First-principles data

SiH3CH3 adsorbed on Si-terminated Mo3Si(110) precovered with 17.7 Si per nm², 1.35 nm² cell by RPBE//rev-vdW-DF2 (remark: the same calculation in rev-vdW-DF2 missed its lab check on clean surfaces; the search may have missed a lower arrangement of the layer) => E$_{ad}$ (negative = bound) 0.21 eV
the reaction Mo(CO)6* → Mo(CO)5* + CO* on Si-terminated tetragonal MoSi2(112) precovered with 4.8 I per nm², 1.65 nm² cell by optB88-vdW//rev-vdW-DF2 (remark: the same calculation in rev-vdW-DF2 missed its lab check on clean surfaces' barriers) => transition-state energy relative to the adsorbed reactant 1.34 eV, E$_{TS}$ − E(gas-phase reactant) 0.82 eV
clean wz-ZnO(10$\bar{1}$0) surface, surface Zn atom (bonded to 3 O, and to Cl of the adsorbate; 0.1 Å below the adsorbate-free surface's top heavy atom) beside the adsorbed product of the step Si2Cl6 → SiCl3* + SiCl3* (SiCl3 = trichlorosilyl), adsorbed at a surface density of 0.75 × 10¹⁴ per cm² by r2SCAN+rVV10 (remark: the product may have lower forms) => minimum bond distance r$_{min}$(Zn–O) 1.88 Å, Zn-O bond length (max) 1.98 Å, substrate–adsorbate bond distance d(Zn–Cl) 2.42 Å
hydroxylated α-Al2O3(0001), with 15.3 bridging OH per nm², band of the C-H stretch of CH bonded to two C and Ru (5 modes per cell) at the reacting site after the step O-H* + RuCp2 → O-Ru(C5H5)* + CpH, 1.4 nm² cell by rev-vdW-DF2 (remark: not checked against measurements; the product may have lower forms) => I$_{IR}$ per cell (E ⊥ surface) 5.6 km/mol
Pd$_{2}$Si (palladium silicide) in P$\bar{6}$2m, vacancy-mediated migration of iron, substitutional on the Pd site, paired with a Pd vacancy, chemical potentials limited by the elemental phases or spontaneous vacancy formation, competing compounds neglected by PBEsol on r2SCAN geometries (remark: the same calculation in r2SCAN missed its lab check; a lower path may be missing; diffusion in real samples may be far faster) => E$_{a}$ for diffusion, equilibrium c$_{v}$, Pd-rich 2.73 eV, E$_{a}$ for diffusion, equilibrium c$_{v}$, Si-rich 1.58 eV
V_N near the Si$_{3}$N$_{4}$/Al$_{0.25}$Ga$_{0.75}$N interface on the polar faces of Al$_{0.25}$Ga$_{0.75}$N, within Al$_{0.25}$Ga$_{0.75}$N at 3.9 Å from interface 1, formed by Si$_{3}$N$_{4}$ and the metal-polar (0001) surface of Al$_{0.25}$Ga$_{0.75}$N by HISS (remark: one site in one model; a metastable level in HSE06; the same calculation in HSE06 missed its lab check) => ε(+3/+2) − E$_{VBM}$, Al$_{0.25}$Ga$_{0.75}$N 1.10 eV, ε(+2/+1) − E$_{VBM}$, Al$_{0.25}$Ga$_{0.75}$N 1.02 eV
the reaction MoF6* → MoF5* + F* on Mo(321) precovered with 5.4 CH3 per nm², 1.11 nm² cell by r2SCAN+rVV10//rev-vdW-DF2 (remark: the same calculation in rev-vdW-DF2 missed its lab check on clean surfaces' barriers; it may split as it lands; further bonds break past the saddle) => transition-state energy relative to the adsorbed reactant 0.00 eV
NH$_{2}$ on MeCp-covered Rh(211) (MeCp coverage 1.7 nm⁻²), slab cell with a surface area of 1.78 nm² by r2SCAN+rVV10//rev-vdW-DF2 (remark: the same calculation in rev-vdW-DF2 missed its lab check on clean surfaces; the layer has a lower arrangement that the search missed; the slab's lower magnetic state isn't used; the clean surface's cell may differ in width) => adsorption energy penalty vs. the clean surface (positive = weaker binding) 0.07 eV
clean (110)-oriented RuAl surface, O atom (bonded to C; O-C 1.15 Å; one of 2 alike) of intact adsorbed dicobalt hexacarbonyl tert-butylacetylene, adsorbed at a surface density of 1.00 × 10¹⁴ per cm² by PBEsol ΔSCF on r2SCAN+rVV10 geometries (remark: its lab check passed, but had no case like this; partly dissociated, with a bond stretched by over 18%; at best metastable, as a reacted form is lower; a charge-transfer final state, so the main line may lie higher) => O 1s binding energy (referenced to the Fermi level, calibrated to one measured line) 532.25 eV
Ga$_{7}$AlAs$_{8}$ in F$\bar{4}$3m, point defect $\mathrm{Nb_{Ga}}$, ordered-alloy cell, site 4a, As coordination number 4, mean interatomic distance to these As atoms 2.46 Å by r2SCAN with HSE06 band edges (remark: spin-orbit coupling matters here, and is left out; less sure for a partly filled d or f shell) => ε(+1/0) − E$_{v}$ 0.36 eV, E$_{c}$ − ε(+1/0) 1.13 eV
HfSiO$_{4}$ (hafnium silicate) in I4$_{1}$/amd, $\mathrm{Si_{Hf}}$–$\mathrm{Y_{Hf}}$ pair, charge -2, spin 1/2, about C1 symmetry, nucleus: O with 2 Si at 1.65 to 1.75 Å and 1 Hf at 2.31 Å, 1.75 Å from the atom with the most spin by HSE => a$_{iso}$(¹⁷O) -73.6 MHz, anisotropic ¹⁷O hyperfine coupling constant b (A∥ = a + 2b) -7.36 MHz, electric quadrupole interaction constant eQV_zz/h of O-17 -4.89 MHz, η$_{Q}$ 0.67, Voronoi atomic spin population ρ 0.047 electrons, s-orbital spin population in the atom's PAW sphere 0.008 electrons
an extra Mn atom in amorphous Si3N4, charge +3, mean over cells' lowest sites by r²SCAN (remark: this method missed its lab check; a learned potential made the glass; charge or spin leaves the guest in some cells; the guest binds to a flaw of the glass in some cells) => minimum interatomic distance to Mn 1.93 Å